DFT results

1. In5AlAs4Sb2 (space group P1), neutral Al-on-As antisite (site 2 of 4), 24-atom cell: r²SCAN average outward displacement of the defect's nearest neighbors 0.014 Å, largest displacement of a host atom 0.103 Å